Ag1 In1 Ir1 Mg1 in F-43m was studied in MACE-MPA-0 (machine-learned potential), where its lowest optical phonon frequency at Γ (imaginary shown as negative) equals 88.53 1/cm.
Cd1 Pb1 S3 Sn1 in P3m1 (-0.75% (0001) biaxial strain) was studied in DFT-HSE06, where its calculated minimum direct band gap equals 0.951 eV, its strain energy equals 0.843 meV atom⁻¹ and its avg. in-plane stress (+ = tension) equals -0.760 GPa.
Within DFT-HSE06, At1 Bi1 S1 in P21/m is found to have a calculated VBM–CBM gap of 2.1 eV.
Cr1 Mo1 V2 in F-43m (+3% (001) biaxial strain) was studied in WC, where its calculated VBM–CBM gap equals 0.0 eV.
Within HSE06+D3(BJ), In2Ga2S3Se in Cm (+3% biaxial strain in the (100) plane, other dimensions held) is found to have a calculated minimum direct band gap of 1.295 eV, a strain energy of 15.38 meV atom⁻¹ and an avg. in-plane stress (+ = tension) of 3.240 GPa.
Within MS0, Si4 W3 in I4/mmm is found to have a mean atomic volume of 14 Å^3/atom.
Within HSE06+D3, boron iodide in P63/m (under 8 GPa) (remark: without LO-TO splitting) is found to have a highest Γ-point phonon frequency of 745 1/cm.
Within SCAN+rVV10, S2 Sb1 in C2/m (+1% (001) biaxial strain) is found to have a mean atomic volume of 24 Å^3/atom.
Cu1 Rh1 Sc1 Si2 in I-4m2 was studied in DFT-PBEsol, where its mean atomic volume equals 15 Å^3/atom.
Within MACE-MPA-0 (machine-learned potential), Ag2 Hf1 Li1 Na1 S4 in P-42m is found to have an E_f of -1.0 eV/atom.
Within PET-OMat-S (machine-learned potential), In1 S1 Se1 Y1 in R3m is found to have a mean atomic volume of 28 Å^3/atom.
hcp rhodium metal in P63/mmc (under 12 GPa) was studied in DFT-r2SCAN, where its bulk resistivity × MFP, c direction equals 2.622 10⁻¹⁶ Ω m².